Calculated properties

## the reaction RhCl(PF3)2* → Rh(PF3)2* + Cl* on Rh(111) precovered with 6.4 CH3 per nm², 1.57 nm² cell
harmonic transition-state theory on rev-vdW-DF2 results
remark: this method missed its lab check on clean surfaces' barriers; the saddle has no imaginary mode on a rigid slab; any barrier to entering the layer is left out; may be too fast, as any rise to the separated fragments isn't counted
log10 of the reactive sticking coefficient at 300 °C, neglecting site blocking by the layer: 0.0

## the reaction Ir(hfac)(CO)2* → Ir(CF3C(O)CC(CF3)O)(CO)2* + H* on Ir(111) precovered with 23.0 B per nm², 1.61 nm² cell, hfac: hexafluoroacetylacetonate
harmonic transition-state theory on optB88-vdW//rev-vdW-DF2 results
remark: the same calculation in rev-vdW-DF2 missed its lab check on clean surfaces' barriers; the layer has a lower arrangement that the search missed; the surface itself rearranges; the layer rearranges into a higher form than its reference, and a lower one may exist; the search may have missed a lower arrangement of the layer; may be too fast, as any rise to the separated fragments isn't counted
log10 of the fraction of gas-phase collisions with the surface that lead to reaction at 300 °C: 0.0

## the reaction Ru(C2H5)Cp(CO)2* → RuCp(CO)2* + C2H5* on Ru(0001) precovered with 5.0 C2H5 per nm², 1.59 nm² cell
harmonic transition-state theory on r2SCAN+rVV10//rev-vdW-DF2 results
remark: the same calculation in rev-vdW-DF2 missed its lab check on clean surfaces' barriers; the layer rearranges into a higher form than its reference, and a lower one may exist; the search may have missed a lower arrangement of the layer; any barrier to entering the layer is left out; may be too fast, as any rise to the separated fragments isn't counted
log10 of the reactive sticking coefficient at 300 °C, neglecting site blocking by the layer: -0.1

## CH3OH* → CH3O* + H* on Mo(321) precovered with 6.3 Br/nm², supercell area of 1.11 nm²
harmonic transition-state theory on RPBE//rev-vdW-DF2 results
remark: any barrier to entering the layer is left out
log10 of the reactive sticking coefficient at 300 °C, neglecting site blocking by the layer: -7.9

## the reaction SiH3N(CH3)2* → SiH2N(CH3)2* + H* on Co/Si-terminated CoSi(100) precovered with 1.9 (Cp) per nm², 1.56 nm² cell
harmonic transition-state theory on optB88-vdW//rev-vdW-DF2 results
remark: the same calculation in rev-vdW-DF2 missed its lab check on clean surfaces' barriers; may be too fast, as any rise to the separated fragments isn't counted
log10 of the reactive sticking coefficient at 300 °C, neglecting site blocking by the layer: 0.0

## surface step Ti(CH3)Cl3* → TiCl3* + CH3* on Si-terminated C54-TiSi2(111) with a preadsorbed N(CH3)2 coverage of 3.7 nm⁻², supercell area of 1.36 nm²
harmonic transition-state theory on optB88-vdW//rev-vdW-DF2 results
remark: the same calculation in rev-vdW-DF2 missed its lab check on clean surfaces' barriers; the barrier may be far too high, as the path may not begin at the reactant's lowest pose; any barrier to entering the layer is left out; may be too fast, as any rise to the separated fragments isn't counted
log10 of the reactive sticking coefficient at 300 °C, neglecting site blocking by the layer: -4.7

## MoOCl4* → MoCl4* + O* on H-precovered, Si-terminated tetragonal MoSi2(112) (7.3 H/nm²), supercell area of 1.24 nm²
harmonic transition-state theory on r2SCAN+rVV10//rev-vdW-DF2 results
remark: the same calculation in rev-vdW-DF2 missed its lab check on clean surfaces' barriers; the barrier may be too high, as the path starts above the reactants' lowest state; the surface itself rearranges; the layer rearranges into a higher form than its reference, and a lower one may exist; any barrier to entering the layer is left out; may be too fast, as any rise to the separated fragments isn't counted
log10 of the reactive sticking coefficient at 300 °C, neglecting site blocking by the layer: 0.0